r²SCAN+rVV10 gives the etch step (*O)2SiF2 + SF4(g) → (*O)SiF3 + *OSF3 (SF4 breaking the Si-O back bond) on hydroxylated α-quartz SiO$_2$(0001) (9.7 geminal silanols/nm²) (supercell cross-section 1.44 nm²) (remark: charges from the smooth valence density) a total Bader charge Q of the gas-derived atoms in the adsorbed-product structure of -0.36 e.
r2SCAN predicts that an O atom (bonded to 1 Ga and 3 Zn at 1.88 to 2.04 Å) in low-density amorphous structure of InGaZnO$_4$ at 5.53 grams per cubic centimetre (melt-quench model no. 8, without defects) (remark: such values missed their lab check; a learned potential made the glass) has a nuclear quadrupole coupling constant C_Q of ¹⁷O of -2.00 MHz and a η (EFG) of 0.30.
r²SCAN+rVV10 gives a loss peak (mostly the Si-H stretch of SiH bonded to three Si) in the infrared difference spectrum (after less before, reacting groups only, field normal to the surface, 20 cm-1 line width) of the step Si-H* + MoO2Cl2 → Si-MoO2Cl* + HCl on Si(100)-(2×1) with the dangling bond of each dimer atom saturated by H (supercell cross-section 1.2 nm²) (remark: not checked against measurements; this method's intensities are noisy on Si and Ge, and weak ones by twofold or more; the product may have lower forms) a decrease in IR intensity per cell (single-line equivalent, matched by peak height) of 36 km/mol.
r²SCAN+rVV10//rev-vdW-DF2 predicts that the decomposition of surface-bound OSiO to surface-bound SiO and oxygen adatom on Ru(10$\bar{1}$5) (remark: not checked against measurements) has a reaction energy with each species adsorbed separately of -0.28 eV.